When hexagonal molybdenum monocarbide [No. 186] is calculated with GGA-PBE, the density of electronic states g(E) within roughly 0.4 eV on either side of the Fermi level is 0.523 states/eV per atom. When TaZr2SnSe3S5 [P3m1] (on the lattice of TaMo2SnSe3S5) is calculated with PBE+D3(BJ), the density of electronic states g(E) within roughly 0.4 eV on either side of the Fermi level is 0.499 states/eV per atom. When trigonal As1 Br1 Fe1 Ni1 [No. 156] is calculated with GGA-PBEsol, the V/N is 16.0 Å³/atom. When Ta3SbO10 [Pm] (-1.6% uniaxial strain along [100]) is calculated with GGA-PBEsol (remark: doubtful), the directional harmonic mean hole mass ⟨1/mh*⟩⁻¹ is 4.056 mₑ.